Calculated properties

The (001) facet of In2WO6 (P42/mnm, no. 136) (14.5 Å film) was studied in GGA-PBE, where its ⟨d_NN⟩ equals 1.980 Å, its geometric slab thickness excluding atomic radii equals 12.53 Å and its shortest interatomic distance equals 1.901 Å.

Within GGA-PBE, the (110) facet of HfZrCN (P4/mmm, no. 123) (4.6 Å film) is found to have a ⟨d_NN⟩ of 2.228 Å, a geometric slab thickness excluding atomic radii of 2.424 Å and a shortest interatomic distance of 2.159 Å.

Within LDA, the (010) facet of LiMg2Sn (Cm, no. 8) (10.0 Å film) is found to have a ⟨d_NN⟩ of 2.898 Å, a geometric slab thickness excluding atomic radii of 8.447 Å and a shortest interatomic distance of 2.856 Å.

Within GGA-PBE, the (11-20) facet of ordered CdS0.5Se0.5 (R-3m, no. 166) (4.0 Å film) is found to have a ⟨d_NN⟩ of 2.531 Å, a geometric slab thickness excluding atomic radii of 2.521 Å and a shortest interatomic distance of 2.504 Å.